## N-doped amorphous In-Ga-O (one N_O, In:Ga = 1:2), Fermi level at the conduction band edge, reference states ½N2 and ½O2, oxygen site with original nearest neighbors Ga (1.78 Å) and In (2.05, 2.12 Å)
DFT-r2SCAN results
remark: a learned potential made the glass; not checked against measurements, and a related check on crystals missed; a single hole may be bound too weakly; one site in one model
energy required to form the defect in charge state 0: 4.64 eV

## atomic Si adsorbed on Si-terminated TiSi(210) (axes b < c < a)
optB88-vdW//rev-vdW-DF2 results
remark: the same calculation in rev-vdW-DF2 missed its lab check
formation energy relative to SiH4(g) and H2(g): 0.14 eV

## O interstitial in amorphous In-Ga-Zn-O (In:Ga:Zn = 5:1:3), site of a peroxide dumbbell at defect charge 0, one O lying 1.97 Å from Zn and 2.35 Å from In, its partner 2.11 and 2.16 Å from two In atoms, Fermi level at EC, half of one O2 molecule as reference
DFT-HSE06 results
remark: a learned potential made the glass; not checked against measurements, and a related check on crystals missed; a single hole may be bound too weakly; one site in one model
energy required to form the defect in charge state -1: 0.81 eV

## cyclo[C(CH2CH3)CH2CH2CH2CH2] adsorbed on Ni(111)
r2SCAN+rVV10//rev-vdW-DF2 results
remark: the same calculation in rev-vdW-DF2 missed its lab check; some starts fell apart, so it may be short-lived
formation energy relative to CH4(g) and H2(g): 5.48 eV